Task: estimate the r²SCAN ΔSCF on r²SCAN+rVV10 geometries result for a Sn atom (in C4H12N2Sn; bonded to 2 N, and to N of the surface) of reacted Sn(NMe2)4 (split into C4H12N2Sn (on Al and N), C2H6N (on Al and N) and C2H6N (on Al)) on clean AlN(10-10) surface (coverage 0.59 per nm²) (remark: not checked against measurements; other products may be lower).
Answer: core-level Sn 3d5/2 binding-energy shift (relative to Sn bonded to 4 N in gaseous Sn(NMe2)4) -1.31 eV, initial-state part of the Sn 3d5/2 shift (relative to Sn bonded to 4 N in gaseous Sn(NMe2)4) -0.14 eV and final-state (screening) part of the Sn 3d5/2 shift (relative to Sn bonded to 4 N in gaseous Sn(NMe2)4) -1.17 eV